First-principles data

| Crystal | Case | Method | Remark | Length of the shortest adsorbate-to-surface C-Ti bond [Å] |
|---|---|---|---|---|
| TiN(111) with 1 ML O on the next N sites, H on 1/3 of the O, and adsorbed CF₂ | molecular adsorption, coverage 1.08 nm⁻² | vdW-DF2 | an idealized termination; at best metastable, as a reacted form is lower in r2SCAN+rVV10 | 2.18 |